crystal & space group & case & functional & remark & result \\
\hline
CF2 adsorbed on aminated monoclinic HfO2(001), with 3.8 bridging NH2 and 3.8 bridging OH per nm² & - & coverage 0.95 per nm², reacted: CHF2 (with H from the surface, on N) & ωB97M-V//r²SCAN+rVV10 & not checked against measurements; the surface is metastable, as it has a lower form; other products may be lower & reactive adsorption energy E$_{ads}$ vs. gas-phase adsorbate (more negative = stronger binding) -2.69 eV \\
polar Pca2₁ Hf$_{0.5}$Zr$_{0.5}$O$_2$ with cation-site fractions of 6.25% Ba and 12.5% Ta & - & 0 GPa, Hf$_{13}$Zr$_{13}$Ta$_4$Ba$_2$O$_{64}$ quasirandom supercell, single configuration, single domain, 1-axis on the long axis, 3-axis on the polarization vector as defined from cubic fluorite & DFT-LDA & not checked against measurements & elastic stiffness constant C$_{11}$ 361 GPa; elastic stiffness constant C$_{22}$ 353 GPa; elastic stiffness constant C$_{33}$ 339 GPa; elastic stiffness constant C$_{23}$ 126 GPa; elastic stiffness constant C$_{13}$ 118 GPa; elastic stiffness constant C$_{12}$ 152 GPa \\
gaseous HfBr & - & name: hafnium monobromide & CCSD(T)//ωB97X-D3(BJ) & not checked against measurements; includes a large, rough spin-orbit shift & first vertical ionization energy 7.11 eV; adiabatic ionization potential 7.01 eV \\
bcc Mo Σ13 (510)[001] symmetric tilt grain boundary containing Cu & - & area per solute atom of 0.76 nm² & GGA-PBEsol & only its sign in r2SCAN was checked against measurements & ΔW$_{sep}$ per solute atom (Rice-Wang), as-cleaved solute site, negative for embrittlement -0.43 eV \\
gaseous V(OH)2 & - & name: dihydroxovanadium & binary-encounter-Bethe (BEB) theory on Hartree-Fock orbitals with an ωB97M-V threshold & not checked against measurements; Hartree-Fock's electronic state may differ from DFT's & electron collisional ionisation rate coefficient in a Maxwellian plasma with kT_e = 2 eV 2e-16 m³/s; electron collisional ionisation rate coefficient in a Maxwellian plasma with kT_e = 3 eV 1.4e-15 m³/s; electron collisional ionisation rate coefficient in a Maxwellian plasma with kT_e = 5 eV 8.7e-15 m³/s; electron collisional ionisation rate coefficient in a Maxwellian plasma with kT_e = 10 eV 4.5e-14 m³/s \\
a parallel bilayer of H-MoTe2 in AbA BcB stacking & - & sites lettered from the bottom, anions in capitals, doped by two symmetric gates, carriers at 300 K, atoms held fixed, steps are vacuum above minus below, each extrapolated to the plane midway between the outermost atoms & rev-vdW-DF2 & the same calculation in r2SCAN+rVV10 missed its lab check & potential step at a p-type carrier density of 3×10¹³ cm⁻² -25.8 mV; potential step at a p-type carrier density of 1×10¹³ cm⁻² -44.0 mV; potential step at a p-type carrier density of 0.3×10¹³ cm⁻² -53.5 mV; electrostatic potential jump in the absence of free carriers -58.3 mV; potential step ΔV at 0.3×10¹³ cm⁻² electron doping -54.2 mV; potential step ΔV at 1×10¹³ cm⁻² electron doping -45.8 mV \\
clean NiO(100) surface & - & reaction Ni* + 2 H(Me2amd)(g) → Ni vacancy holding 2 H + Ni(Me2amd)2(g) (Me2amd = N,N'-dimethylacetamidinate) at a top Ni atom (originally bonded to 5 O), 1.38 nm² slab cell & HSE06-D3(BJ)//r²SCAN+rVV10 & r2SCAN+rVV10 missed its lab check on which materials etch & overall reaction energy per atom removed 1.30 eV \\
C54 TiSi2 & Fddd & with a the shortest axis and c the longest & r²SCAN + Boltzmann transport & this method missed its lab check & electrical resistivity due to phonon scattering at 295 K, current along a 10.2 micro-ohm cm; electron-phonon resistivity at 295 K along [010] 11.3 micro-ohm cm; c-axis phonon-limited resistivity at 295 K 11.6 micro-ohm cm; average electrical resistivity over crystal directions at 295 K, phonon scattering only 11.0 micro-ohm cm \\